crystal, space group, functional, bare intraband plasma frequency ħω_p [eV], minimum unscreened plasma energy over polarizations [eV], energy of the lowest plasmon mode [eV], solar absorptance α_s (opaque) [%], visible light transmittance of a 10 nm film [%], spectral width of the hyperbolic regime [eV]
Zr5Ge3N, P63/mcm, DFT (r2SCAN), 2.65, 2.17, 17.75, 51, 25, 0.00